First-principles data

CdCl₂ (space group #166), two-dimensional crystal, 4 layers
functional: PBE+D3(BJ)
cleavage energy: 0.20 J/m2

wurtzite InP(101̄0) (space group #186), 14.3 Å film
functional: DFT-LDA
surface energy: 0.70 J/m2
experimental value: InP (F-43m): surface energy = 0.86 J/m² ((110) face, fracture surface energy)